r2SCAN+rVV10 run on NaBrCl3 (space group P1) finished: mh* (∥ a) = 0.91 m_e, effective mass of holes at 10° to the ac-plane normal = 33 m_e
r2SCAN+rVV10 run on Rb2AgSb (space group Cmcm) finished: antimony 5p occupation number per atom = 4.5, barycentre of the filled part of the Sb 5p band referenced to the valence band edge Ev = -0.82 eV
DFT-r2SCAN run on Cr2Fe (space group P-1) finished: enthalpy of formation = 0.26 eV per atom
r2SCAN+rVV10 run on C28H30N4O14S2 (space group P-1) finished: me* at 2° from [110] = 5.7 m_e, me* (9° from c*) = 46 m_e
DFT-r2SCAN run on Au3Bi (space group R-3m) finished: partial DOS of Au 5d states at EF per eV and Au atom = 0.088, partial DOS of Bi 6s states at EF per eV and Bi atom = 0.012, partial DOS of Bi 6p states at EF per eV and Bi atom = 0.69
r2SCAN+U shifted to the HSE06 gap run on Cs3FeO3 (space group P21/c) finished: static refractive index n(0) = 1.84, optical permittivity ε_opt = 3.40, real refractive index (589 nm) = 1.90, zero-frequency electronic birefringence Δn(0) = 0.071, birefringence Δn at 589 nm = 0.086, V-number = 22
DFT-r2SCAN run on Sr2PdAuAs2 (space group P-6m2) finished: CIELAB lightness = 68, CIELAB a* (+ red, − green) = -7, b* (CIELAB color) = -3, CIELAB chroma C* = 8
r2SCAN+U run on FeZrF6 (space group P-1) finished: average spin moment per Fe atom including induced moments = 4 μ_B
DFT-r2SCAN run on YMgZn11 (space group C2/m) finished: Vzz at the Y nucleus = 2.01 ×10²¹ V/m², asymmetry parameter of the electric field gradient at Y = 0.38, Vzz at the Mg nucleus = 0.85 ×10²¹ V/m², asymmetry parameter of the electric field gradient at Mg = 0.23, Mg quadrupolar coupling constant CQ (absolute value) = 4.08 MHz, max. NQR freq. (Mg) = 1.21 MHz
DFT-r2SCAN run on SrB12H12 (strontium closo-dodecaborate) (space group P31c) finished: mean net atomic charge of Sr from Bader analysis = 1.65 e, mean net atomic charge of B from Bader analysis = 0.50 e, mean net atomic charge of H from Bader analysis = -0.64 e
DFT-r2SCAN run on ScTi3 (space group Cmcm) finished: enthalpy of formation = 0.08 eV per atom
r2SCAN+rVV10 run on Fr2AgAmBr6 (space group Fm-3m) finished: barycentre of the filled part of the Br 4p band referenced to the valence band edge Ev = -2.35 eV